DFT results

We ran r2SCAN on Y₂Ni₄AlGe₃ [P4̄m2] and found that its mean Bader basin volume (Y) is 14.9 Å³, its mean Bader basin volume (Ni) is 16.2 Å³, its mean Bader basin volume (Al) is 8.2 Å³ and its mean Bader basin volume (Ge) is 18.2 Å³.
We ran r2SCAN on La₂Pt₄Sb₃As [P4̄m2] and found that its mean Bader charge (La) is 1.66 e, its mean Bader charge (Pt) is -1.04 e, its mean Bader charge (Sb) is 0.32 e and its mean Bader charge (As) is -0.12 e.
When C₁₀H₈CdCl₂N₂ [Pban] is calculated with r²SCAN+rVV10, the mean Bader charge (N) is -1.33 e, the mean Bader charge (H) is 0.10 e, the mean Bader charge (Cd) is 1.23 e, the mean Bader charge (C) is 0.20 e and the mean Bader charge (Cl) is -0.69 e.
When SrZn₂Ga [Amm2] is calculated with r2SCAN, the permittivity at 633 nm (ε1) is -0.99 and the permittivity at 633 nm (ε2) is 20.
When KNaMgTe₂ [I4̄m2] is calculated with HSE06, the calculated least direct gap is 2.68 eV, the calculated band gap with spin-orbit coupling is 2.40 eV and the calculated least direct gap with spin-orbit coupling is 2.49 eV.
We ran r2SCAN on La₂RhIr₄Ge₃ [P4̄m2] and found that its volume is 18.7 Å³/atom.
When K2TbErTe4 [P2/m] is calculated with r²SCAN+rVV10 (remark: 4f levels left out), the energy above hull is 0.0 meV/atom, the density is 5.48 g/cm³ and the formation energy with spin-orbit coupling is -1.636 eV/atom.
When MoCrIr₆ [P6̄m2] is calculated with r2SCAN, the net magnetic moment is 0.17 μB/atom.